We ran DD-r2SCAN on ruthenium at an interstitial site in GaAs (overall spin moment 1 μB when the defect charge is +1, 2 μB when it is 0) and found that its ε(+/0) − Ev is 0.51 eV and its Ec − ε(+/0) is 0.84 eV.
We ran DFT-HSE06 on silicon-site tin in ZrSiO4 (I4_1/amd, No. 141) (remark: the host's gap may be too narrow) and found that its ε(0/2-) − Ev is 5.31 eV and its Ec − ε(0/2-) is 1.15 eV.
When Nb on Mo's site beside O on Te's site in free-standing monolayer 2H-MoTe2 is calculated with r2SCAN+rVV10 (remark: the carrier is lower when delocalised; such values missed their lab check), the ε(+/0) − Ev is -0.26 eV, the Ec − ε(+/0) is 1.44 eV and the (+1/0) charge transition level relative to the vacuum level is -5.34 eV.
When Rh on Al's site in GaAl3P4 (P-43m) (an ordered alloy) is calculated with G0W0@r2SCAN + r2SCAN relaxation energies (remark: less sure for a partly filled d or f shell; not converged with the cell's size; not checked against measurements), the ε(2+/+) − Ev is 0.35 eV.
When aluminum-site rhenium in AlN (total magnetic moment 4 μB for q = 0 and 5 μB for q = -1, metastable configuration at q = 0) is calculated with DD-r2SCAN, the ε(0/-) − Ev is 4.43 eV and the Ec − ε(0/-) is 2.22 eV.
When Ir on W's site in WO3 (P21/c) is calculated with DD-RSH-CAM (remark: spin-orbit coupling matters here, and is left out; less sure for a partly filled d or f shell), the ε(-/3-) − Ev is 2.75 eV and the Ec − ε(-/3-) is 1.11 eV.
We ran DFT-HSE06 on the vacancy-vacancy pair (V(Zr)–V(O)) in HfZrO4 (Pc, No. 7) (O position, neighbour shell 2 Hf + 1 Zr averaging 2.11 Å, spin moment 0 μB at q = +2, 1 μB at q = +1, metastable at q = +2) (remark: a lower electronic state was found; one charge would lose its carrier to a band; the host itself traps this carrier about as well) and found that its ε(2+/+) − Ev is -0.11 eV and its Ec − ε(2+/+) is 5.72 eV.
We ran DD-r2SCAN on Mg on Si's site next to interstitial C in 4H-SiC (P63mc) (in its lowest form at each charge) (remark: not checked against measurements) and found that its ε(0/-) − Ev is 1.95 eV, its pressure coefficient of the (0/-1) charge transition level with respect to the valence band edge is 3 meV/GPa and its pressure coefficient of the depth of the (0/-1) charge transition level below the conduction band edge is 0 meV/GPa.
We ran DFT-HSE06 on Re on Ga's site in luzonite Ga3AlAs4 (P-43m) (an ordered alloy) (remark: spin-orbit coupling matters here, and is left out; less sure for a partly filled d or f shell) and found that its ε(+/0) − Ev is 0.43 eV and its Ec − ε(+/0) is 1.24 eV.
When the fluorine-calcium pair (F(O)–Ca(Al)) in alpha-Al2O3 (R-3c, No. 167) (lowest-energy structure taken separately for each charge) is calculated with DFT-HSE06 (remark: not checked against measurements), the ε(+/0) − Ev is 0.68 eV, the pressure coefficient of the (+1/0) charge transition level with respect to the valence band edge is -5 meV/GPa and the pressure coefficient of the depth of the (+1/0) charge transition level below the conduction band edge is 56 meV/GPa.
When zirconium-site zinc in monoclinic ZrO2 (P2_1/c, No. 14) (overall spin moment 2 μB when the defect charge is +2, 1 μB when it is +1) is calculated with DFT-HSE06 (remark: the same atoms are lower as another defect; one charge is never the lowest (negative U); the host itself traps this carrier about as well), the ε(2+/+) − Ev is 0.66 eV and the Ec − ε(2+/+) is 4.63 eV.
When gold at an interstitial site in Ga3AlP4 (P-43m, No. 215) (atomically ordered alloy) is calculated with DFT-HSE06 (remark: a lower state may be missing; spin-orbit coupling matters here, and is left out; less sure for a partly filled d or f shell; this method missed its lab check), the ε(+/-) − Ev is 1.58 eV and the Ec − ε(+/-) is 0.71 eV.